Computed values

We ran revTPSS on a Sn-for-Ga substitution in Ag2Ga2Se3Te (C2, no. 5) (substitution level 1/8) (remark: doubtful: it includes the strain energy of another functional's geometry) and found that its substitution energy is 1.08 eV.
We ran MS-PBEl on a P-for-As substitution in InAl3AsSb3 (P1, no. 1) (substitution level 1/4) and found that its substitution energy is -0.04 eV.